DFT results

Formula  Space group  Case  Functional  Remark  E_vac − EF [eV]
ZrMoGe  Pnma  (001) surface, 16.6 Å film  HSE06 hybrid DFT  -  4.21
(10-11)-oriented SrMg₂Cu₂Sn₂ surface  #166  11.5 Å film  r2SCAN meta-GGA  -  4.16
TiTa4W5  P4/mmm  (101) surface, 9.4 Å film  DFT (PBEsol)  -  4.07
VRh₈  -  slab model of the (100) surface, about 8 Å thick ({110} on the underlying cubic axes), with Co for the outermost Rh  DFT-LDA  doubtful  4.44